DFT results

| formula | space group | case | method | nearest-neighbour Sb–S distance, charge state +1 [Å] | displacement of Sb from the lattice site in charge state +1 [Å] | nearest-neighbour Sb–S distance, charge state -1 [Å] | displacement of Sb from the lattice site in charge state -1 [Å] |
|---|---|---|---|---|---|---|---|
| ordered GeSe$_{0.25}$S$_{0.75}$ | P-1, #2 | $\mathrm{Sb_{Ge}}$ defect, ordered-alloy cell, site 2i, S coordination number 3, mean interatomic distance to these S atoms 2.44 Å | HSE06 hybrid DFT | 2.49 | 0.04 | 2.54 | 0.74 |